Compound; Symmetry; Method; Remark; Formation energy from the elements [eV atom⁻¹]
AgCl6Ti; P-1; mBEEF; doubtful: it includes the strain energy of another functional's geometry; -1.23
Br6CaIn2Pb; R3; rev-vdW-DF2; doubtful: it includes the strain energy of another functional's geometry; -1.36
GePb5C2; P3m1; DFT-LDA; -; 0.82
TaTi2W3; Cmmm; DFT (PBEsol); -; 0.02
Pb6SnTe7; R-3m; r2SCAN meta-GGA; -; -0.47
BaCa2Sb2; P-3m1; r2SCAN meta-GGA; -; -1.29
CaCuLa2; P4/mmm; DFT-LDA; doubtful: it includes the strain energy of another functional's geometry; 0.01
GeHfTi; I4/mmm; vdW-DF2; doubtful: it includes the strain energy of another functional's geometry; -0.43
B2Co2Y; Fddd; DFT (PBEsol); -; -0.57
O3Pt4S; I-42m; rSCAN; doubtful: it includes the strain energy of another functional's geometry; -0.45
BaNa2S2; I4/mmm; BEEF-vdW; -; -1.46
ordered ZnTe0.25Se0.75; P-43m; r2SCAN meta-GGA; -; -0.76
PbTe3; P4/mmm; MS-PBEl; -; -0.14
ordered Cd0.5Zn0.5S0.625Se0.375; R3m; PET-OMAD-S (machine-learned potential); -; -0.65
BiLa6O12; R-3; BEEF-vdW; doubtful: it includes the strain energy of another functional's geometry; -3.00
In5P3Sb2; R3m; HSE06 hybrid DFT; doubtful: it includes the strain energy of another functional's geometry; -0.22
CuC2NH2I; P-1; r2SCAN+D4; doubtful: it includes the strain energy of another functional's geometry; -0.13
Hf3Si; I4/mmm; r2SCAN+rVV10; doubtful: it includes the strain energy of another functional's geometry; -0.28
MgO4Sn3; Amm2; LAK; doubtful: it includes the strain energy of another functional's geometry; -1.71
MgMn2O3; C2/m; HSE06 hybrid DFT; -; -2.18
AlInMg5; P4/mmm; HSE06 hybrid DFT; doubtful: it includes the strain energy of another functional's geometry; 0.03
ordered PbS0.2Se0.6Te0.2; R3m; DFT-LDA; -; -0.50
ordered Sc0.5In0.25Ga0.25N; R3m; MACE-MPA-0 (machine-learned potential); -; -0.89
MgNiPtZn; F-43m; HSE06 hybrid DFT; doubtful: it includes the strain energy of another functional's geometry; -0.54